Computed values

- RhAu8 (I4/mmm): DFT-PBEsol density of states within about 0.2 eV of the Fermi level 0.507 states/eV per atom
- TaV2N (C2/m): DFT (LDA) density of states within about 0.2 eV of the Fermi level 0.614 states/eV per atom, mean Fermi velocity 3.166 10⁵ m/s
- Hf2ZnSi (P21/m), (110) surface, 8.9 Å film: r2SCAN+SOC density of states within about 0.2 eV of the Fermi level 0.650 states/eV per atom
- HfZr2TiTe8 (P2/m), two-dimensional crystal, 1 layer: HSE06+D3(BJ) (remark: doubtful) density of states within about 0.2 eV of the Fermi level 0.171 states/eV per atom
- Au8Cu (I4/mmm), (001) facet, 7.9 Å film: r2SCAN+D3(BJ) density of states within about 0.2 eV of the Fermi level 0.307 states/eV per atom
- Mn2FeCo, thin (11-20)-oriented layer, about 7 Å thick, with Ni for the outermost Mn: HSEsol density of states within about 0.2 eV of the Fermi level 0.277 states/eV per atom, spin polarisation near the Fermi level -4.63 %, largest spin moment on one atom 3.998 μB
- AuAg4In (C2/m), (100) facet, 13.0 Å film: DFT-HSE06 density of states within about 0.2 eV of the Fermi level 0.237 states/eV per atom
- Zr3Te (P4/mmm), (110) facet, 5.2 Å film: r2SCAN+D3(BJ)-ATM density of states within about 0.2 eV of the Fermi level 1.316 states/eV per atom